Calculated properties

PBEsol gives the AgClLi<sub>3</sub>P (11-20) surface (R3m, rhombohedral) (film thickness 3.5 Å) an electron affinity χ of 2.1 eV.